## amorphous InGaZnO4 of low density (4.75 g/cm³), O atom (neighbours Ga at 1.82 Å (which has 4 O), Zn at 1.98 Å (4 O), In at 2.15 Å (3 O); 3.28 Å from the defect) at an O vacancy holding one H (charge 0; as H on metal; the missing O was bonded to 1 Ga and 2 Zn; nearest metals Ga at 1.7 Å, Zn at 2.8 Å, Zn at 2.8 Å, In at 3.0 Å and In at 3.6 Å)
HSE06 on r2SCAN geometries results
remark: not checked against measurements; a learned potential made the glass; this form is never the stable one in HSE06
isotropic component of the ¹⁷O hyperfine tensor: -62.1 MHz
¹⁷O hyperfine coupling Axx (smallest-magnitude principal value): -46.9 MHz
principal ¹⁷O HFCC (middle in magnitude): -47.2 MHz
largest-magnitude ¹⁷O A-tensor principal component: -92.2 MHz